Calculated properties

Calculations on a sheet of In3Ga3S2Se4 (Cm) (1 layer) with PBE+D3(BJ) yield a mean nearest-neighbour distance of 2.486 angstrom, a thickness d from the bottommost to the topmost atom of 5.175 angstrom, an a-axis length of 3.832 angstrom and a length of lattice vector b of 19.93 angstrom.
With GGA-PBE, we obtain for ordered CuIn0.5Ga0.5O2 (P-3m1) a B0 of 130 GPa.
With HSE, we obtain for lead(II) bromide (Cmce) (remark: doubtful: a label or description may not fit the structure that was computed) a calculated Eg of 3.37 eV. In the lab, PbBr2 (Pnma) shows a band gap of 4.23 eV (from exciton spectrum).
With GGA-PBE, we obtain for GaBiO3 (R3c) a formation energy of -1.49 eV per atom.
With r²SCAN, we obtain for the (10-10) surface of CaLiAs (P-62m) (6.2 Å film) an ionisation energy of 3.18 eV.
With GGA-PBEsol, we obtain for the (10-10) surface plane of Hf2ZrC3 (P-3m1) (5.7 Å film) a calculated Eg of 0.00 eV.
With PET-MAD-S 1.6 (machine-learned potential), we obtain for Ba2SrCdGe4Si (Cm) a formation energy of -0.50 eV per atom.
With r²SCAN+D3(BJ), we obtain for a sheet of tetragonal stannous oxide (2 layers) an E_vac − E_CBM of 3.45 eV. In experiments on SnO (P4/nmm), the electron affinity is 3.8 eV (printed film about 4 nm thick, UPS).
Calculations on the (11-20) surface plane of InGaAlAs3 (P3m1) (8.3 Å film) with HSE06@PBE yield an E_vac − E_CBM of 3.69 eV.
With GGA-PBEsol, we obtain for the (11-20) surface plane of Ga2AlAs3 (P3m1) (8.0 Å film) a calculated lowest direct bandgap of 1.392 eV.
With HSE06@PBE, we obtain for Al substituting for B in a sheet of BN (1 in 16) a calculated maximum bandgap in the neighbourhood of the Fermi energy of 4.976 eV and a calculated energy of the lowest unoccupied state relative to the highest occupied state of 4.976 eV.
Calculations on a sheet of titanium(IV) sulfide (P-3m1) (5 layers) with PBE+D3(BJ) yield an average DOS within approximately ±0.2 eV of the Fermi level of 0.168 states/eV per atom.
With PBE+D3(BJ), we obtain for monoclinic arsenic selenide a calculated Eg of 0.86 eV. Experiment gives it an optical gap of 2.0 eV (monoclinic, single crystal, 10 K, direct-transition fit to absorption edge).
Calculations on P_C (site 1 of 3) in TiTa3C3 (R3m) (8.33% P) with LDA yield an average DOS within approximately ±0.4 eV of the Fermi level of 0.427 states/eV per atom.
With LDA, we obtain for PdNi5Al6 (C2/m) an average DOS within approximately ±0.4 eV of the Fermi level of 0.401 states/eV per atom.
Calculations on Ge_Al (next to 8 Al, 2 Nb and 2 Ta) in ordered Ta0.5Nb0.5Al3 (C2/m) (5.56% Ge) with GGA-PBEsol yield an average DOS within approximately ±0.4 eV of the Fermi level of 0.228 states/eV per atom.
Calculations on B2 cesium bromide with GGA-PBEsol yield a volume per atom of 38.0 Å3/atom.
Calculations on K6NbSbSe8 (R3) with GGA-PBE (remark: doubtful: it includes the strain energy of another functional's geometry) yield an alloy formation enthalpy from the R3c parent compounds K3SbSe4 and K3NbSe4 of -3.396 meV per atom.
Calculations on CuAl7 (C2/m) (under -3.6% of biaxial strain in the (001) plane ({111} on the underlying cubic axes)) with GGA-PBEsol yield an average DOS within approximately ±0.4 eV of the Fermi level of 0.354 states/eV per atom.
Calculations on a sheet of In5GaSe6 (Cm) (2 layers) with r²SCAN+D3(BJ) yield a mean nearest-neighbour distance of 2.594 angstrom, a thickness d from the bottommost to the topmost atom of 13.84 angstrom and an avg. interlayer spacing of 8.414 angstrom.
Calculations on a sheet of chromium(III) oxychloride (Pmmn) (2 layers) with PBEsol+U yield a maximum atom-resolved spin moment of 3.010 Bohr magnetons.
With GGA-PBE, we obtain for the (010) surface plane of CoCuAl2 (Cmmm) (14.0 Å film) an average DOS within approximately ±0.2 eV of the Fermi level of 0.703 states/eV per atom.
Calculations on B_Si in ordered MgSn0.5Si0.5O3 (R3) (1 in 4) with GGA-PBE yield a calculated maximum bandgap in the neighbourhood of the Fermi energy of 2.925 eV and a calculated energy of the lowest unoccupied state relative to the highest occupied state of 0.000 eV.
With GGA-PBEsol, we obtain for V_Al^× (next to 10 Al and 2 Zn) in Zn2Al5 (C2/m) (35-atom cell, Zn-rich) (remark: doubtful: it includes the strain energy of another functional's geometry) a defect formation energy of 0.71 eV.